Q: What does r²SCAN give for an O atom (bonded to 3 In and 1 Zn; 2.64 Å from the defect) at interstitial H (charge -1; as H on metal; nearest metals In at 1.8 Å, Zn at 2.1 Å, In at 2.8 Å, Ga at 3.1 Å and Zn at 3.3 Å) in amorphous InGaZnO4 generated with a cooling rate of 270 K/ps (remark: not checked against measurements; a learned potential made the glass; usually not the lowest form at this charge; includes a lasting rearrangement of the glass; without the cell's charged background, about 0.2 eV higher per unit of positive charge; with the core hole its sign may differ)?
A: The initial-state O 1s core-level binding energy shift relative to the O average in the defect-free film is -0.40 eV and the defect-induced initial-state shift in the O 1s binding energy of the same atom is -0.20 eV.